Computed values

We ran DFT-r2SCAN on the Hf-Ag-Au-Zn compound HfAgAuZn (F4̄3m, cubic) and found that its ΔEf is -0.2 eV atom⁻¹. When CaLa₂S₂F₄ (I4/mmm, tetragonal) is calculated with DFT-r2SCAN, the principal EFG component Vzz at the F site is -0.93 ×10²¹ V/m² and the quadrupole asymmetry parameter for fluorine is 0.77.